Task: estimate the HSE06 result for simple cubic barium bismuthate (at 8 gigapascals).
Answer: computed energy gap 0.00 eV

Q: What does PBEsol+DMFT give for orthorhombic Co$_{2}$MoTi$_{3}$Si$_{2}$Ge (space group No. 44)?
A: The computed energy gap is 0.00 eV.